Simulation summary

Calculations on the reaction Hf* + 4 F* + 2 Ga(NMe2)3(g) → Hf vacancy + HfF2(NMe2)2(g) + 2 GaF(NMe2)2(g) at a top Hf atom (originally bonded to 6 F; already out on the surface, 6.3 Å from its lattice site) on m-HfO2(-111) fluorinated to 18.3 F per nm² (restructured surface, 1.31 nm² supercell) with HSE06-D3(BJ)//r2SCAN+rVV10 (remark: r2SCAN+rVV10 missed its lab check on which materials etch; the surface has many rebuilt forms, and lower ones may exist; the surface is metastable, as it has a lower form) yield an overall reaction energy per atom removed of 3.23 eV.
Calculations on the band of the antisymmetric La-O stretch of OH bonded to three La (mixed with the bend of OH bonded to three La; 4 modes per cell) on hydroxylated hexagonal La2O3(0001), with 10.0 OH per nm² (1.2 nm² cell) with r2SCAN+rVV10 (remark: one of several forms of this termination) yield a mean length of the stretching bonds of 2.487 Å and a Cartesian force constant between the bond's two atoms (along the bond) of 2.6 eV/Å².
With DFT-PBEsol, we obtain for a single Au adatom on α-cristobalite SiO2(101) with 2.4 OSiMe3 and 2.4 OH per nm² (unreacted with the surface) (remark: the same calculation in r2SCAN+rVV10 missed its lab check; may include a change of the surface itself; an atom lies within the surface) a binding energy against the free atom (positive if bound) of 0.42 eV.
With HSE06 on r2SCAN geometries, we obtain for substitutional O on the As site at the Al-core 30° Shockley partial in AlAs (space group F-43m, #216) (Burgers vector 1/6⟨112⟩, line along ⟨110⟩, glide plane (111), core structure: glide set, with its core atoms paired along the line, one defect per 16.1 Å of line) (remark: not checked against measurements) a most stable charge state (at the core, Fermi level at mid-gap) of 1 e, a most stable charge state (in the bulk, Fermi level at mid-gap) of 1 e, a transition level above the bulk valence band (+1/0, in the bulk) of 1.41 eV and a transition level above the bulk valence band (0/-1, in the bulk) of 1.45 eV.
Calculations on the gas-phase reaction Hf(MeCp)2(CH3)2 + cyclo[OSiH2OSiH2OSiH2] → Hf(OSiH2OSiH2OSiH2(cyclo[C(CH3)CHCHCHCH]))(MeCp)(CH3)2 (second reactant: a molecular model of a siloxane ring of three Si; surface modeled: silica) with ωB97M-V//ωB97X-D3(BJ) (remark: another of the model's groups binds in the highest saddle, which may lie too low) yield a Eckart tunneling factor at the highest transition state (100 °C) of 1, a Eckart tunneling factor at the highest transition state (200 °C) of 1, a Eckart tunneling factor at the highest transition state (300 °C) of 1 and a Eckart tunneling factor at the highest transition state (400 °C) of 1.
Calculations on an O atom (bonded to 1 B at 1.37 Å and 1 Al at 1.77 Å with an angle of 119°; bonded to the added B; 2.5 Å into the amorphous Al2O3 from the electrode's outer plane) at interstitial B (1.2 Å outside the electrode's outer plane) in a stack of Mo(110)/amorphous Al2O3/Mo(110) with an excess of 6.2 O atoms nm⁻² with LAK ΔSCF on r2SCAN geometries (remark: atoms' shifts narrowly missed their lab check; one small model of the interface; the stack has a lower, rebuilt form; includes a wider rearrangement of the stack; atoms move off their sites) yield a core-level O 1s binding-energy shift (relative to the same atom without the defect) of 0.81 eV.
With r2SCAN+rVV10, we obtain for the reaction O-Hf(NMe2)3* + OH → O-Hf(NMe2)2(OH)* + NMe2 (ligand's substitution by a radical; following O-H* + Hf(NMe2)4 → O-Hf(NMe2)3* + HNMe2; the grafted Hf is bonded to two O of the surface) on hydroxylated monoclinic HfO2(-111), with 2.3 terminal OH and 2.3 bridging OH per nm² (1.31 nm² cell) (remark: not checked against measurements) a reaction energy (from the separated reactants to the separated products) of -1.89 eV.
Calculations on an O atom (bonded to 2 Si at 1.61 to 1.70 Å with an angle of 160°; 1.7 Å from the defect's centre; at the Si/SiO2 interface at the channel's lower face) at a Si dangling bond (backed by two Si and one O) (charge -1; 0.1 Å into the Si from the Si/SiO2 interface at the channel's lower face) in a stack of ZrO2/SiO2 on Si(001) with PBEsol ΔSCF on HSE06 geometries (remark: atoms' shifts narrowly missed their lab check; one small model of the interface) yield a core-level O 1s binding-energy shift (relative to the same atom without the defect) of -0.90 eV, an initial-state part of the O 1s shift (relative to the same atom without the defect) of -0.67 eV and a final-state (screening) part of the O 1s shift (relative to the same atom without the defect) of -0.23 eV.
Calculations on Mn migration by the vacancy mechanism in MoSi2 (space group I4/mmm) (on Mo's site, paired with a vacancy of Mo) with optB86b-vdW on r2SCAN geometries yield a magnetic moment of Mn (at the transition state) of 0 μB.
With r2SCAN with semicore states, we obtain for an O atom (bonded to 1 Ga and 3 Zn at 1.93 to 2.00 Å) in amorphous gallium-zinc oxide (1:1 Ga:Zn) (pristine, quenched model 5) (remark: such values missed their lab check; a learned potential made the glass) a quadrupole coupling C_Q of ¹⁷O of 3.29 MHz.
Calculations on a Ga atom (bonded to 5 O; 3.92 Å from the defect) at interstitial H (charge -1; as a hydroxyl; nearest metals Ga at 2.5 Å, Ga at 2.5 Å, Ga at 2.6 Å, Ga at 3.0 Å and Ga at 3.1 Å) in amorphous gallium-zinc oxide (2:1 Ga:Zn) with HSE06 on r2SCAN geometries (remark: such values missed their lab check; a learned potential made the glass; metals trap two of the electrons; includes a lasting rearrangement of the glass) yield a quadrupole coupling C_Q of ⁷¹Ga of 11.4 MHz.
With r2SCAN on HSE06 geometries, we obtain for a Se(O) center in monoclinic ZrO2 (space group P21/c, #14) (charge -1, spin 1/2, on the O site with 3 Zr at a mean 2.09 Å, about C1 symmetry, nucleus: Se with 4 Zr at 2.48 to 2.96 Å and 3 O at 2.68 to 2.79 Å, part of the defect, 2.49 Å from the atom with the most spin) (remark: the isotropic part lacks core polarization; in a test radical the isotropic part was over 25% off the all-electron value) an isotropic ⁷⁷Se hyperfine coupling a of -15.3 MHz and an axial ⁷⁷Se hyperfine coupling b (A∥ = a + 2b) of -1.23 MHz.
With LC-ωPBE-D3(BJ)/SMD//B3LYP-D4, we obtain for H3PO4-induced Al–O bond scission in Al(OH)2(H2O)-OSi(OH)3 (a cluster representing aluminum silicate) in water (3 additional explicit water molecules, 1 M etchant, pathway in which the metal first binds the incoming group) (remark: this method missed its lab check; includes the metal's uptake of water; the metal may hold too few waters; forms with a further bridge, which can be much lower, were left out) a Gibbs energy of the third intermediate relative to the separated reactants (with the bond whole and a new group other than water on the metal, 25 °C) of -33.8 kJ/mol and a Gibbs energy of the product complex relative to the separated reactants (25 °C) of -33.1 kJ/mol.
Calculations on Na on Zn's site in wurtzite ZnO (space group P63mc) (charge -1, C3v symmetry) with RPBE at r2SCAN's lattice yield a mean distance from Na to 4 O neighbours (for the defect's Na) of 2.159 Å.
With DFT-HSE06, we obtain for a Ge vacancy near the interface of SiO2 on relaxed Si0.25Ge0.75(001) (3.3 Å into the Si0.25Ge0.75 from interface 2, at a site bonded to 3 Ge + 1 Si) (remark: one site in one model) a net spin moment (charge state 0) of 0.00 μB and a shortest distance across the vacancy, Ge-Ge (charge state 0) of 2.80 Å.
Calculations on a C vacancy near the SiO2/4H-SiC(11-20) interface (4-fold Si-coordinated site in 4H-SiC, 6.9 Å away from interface 1) with HISS (remark: one site in one model; shallow levels aren't counted) yield a stable charge with the Fermi level at the VBM of 4H-SiC of 2 e and a stable charge with the Fermi level at the CBM of 4H-SiC of -2 e.